Computed values

Formula & Space group & Method & Result \\
\hline
calcium lead oxide Ca$_{2}$Pb$_{3}$O$_{8}$ & C2/m & SevenNet-l3i5 (machine-learned potential) & bulk elastic modulus 85 GPa \\
MgCdSi2As4 & I-4 & r²SCAN & frequency of the lowest Γ-point optical mode (negative values denote imaginary frequencies) 65.36 cm-1 \\